Al2GaP4Sc(110) surface in P4/mmm, 5.2 Å slab by DFT-LDA → calculated band gap 0.00 eV